Compound  Symmetry  Functional  Result  measured
lithium nickel molybdenum oxide (Li2NiMoO4)  P-1  r2SCAN+U  net moment 0.00 μB per atom  -
K2MnF4 (potassium tetrafluoromanganate(II))  I4/mmm  r2SCAN  density 3.03 g/cm³; energy above competing phases 0 meV/atom; cohesive energy 4.19 eV/atom  density 3 g/cm³ (K2NiF4 type, pycnometry)